According to r2SCAN, calcium pyroantimonate (Ca2Sb2O7) [#227] has a ΔHf of -2.3 eV atom⁻¹. According to r2SCAN, Si2YZn2 [#139] has a ΔHf of -0.4 eV atom⁻¹. At the r2SCAN level, Am5CmN6 [#12] shows a M_tot of 37 μB per formula unit, a volume magnetization μ0M of 2.29 T and a spin polarisation P(EF) of 100 %. According to r2SCAN+rVV10, C24H20N2O6 [#2] has a C 2p electron count per atom (filled states) of 2.7, a centroid of the occupied C 2p PDOS (E_VBM = 0) of -5.00 eV, a H 1s electron count per atom (filled states) of 0.6, a centroid of the occupied H 1s PDOS (E_VBM = 0) of -6.18 eV, an O 2p electron count per atom (filled states) of 4.7 and a centroid of the occupied O 2p PDOS (E_VBM = 0) of -4.21 eV. According to r2SCAN, MnNPaSe2 [#129] has a ΔHf of -1.6 eV atom⁻¹. According to r2SCAN, Li2Na2PaSe4 [#12] has a magnetic moment at the Pa site of 0.97 μB. According to r2SCAN, Cs2F12PuZn3 [#166] has a hole effective mass in the ab plane of 0.82 m0. According to r2SCAN, AlAuLa4 [#11] has a small-sphere absorption in water over the 400–700 nm range of 19 μm²/μm³ and a small-sphere absorption in water over the 700–1350 nm range of 4.1 μm²/μm³.